Compound  Space group  Theory  Result
BiScS2  C2/c  r2SCAN+rVV10  interband ε2 (3 eV) 11; interband ε2 (5 eV) 6.8
FrGdCdTe3  Cmcm  r2SCAN+rVV10  distance to the next valence band of its spin 0.02 eV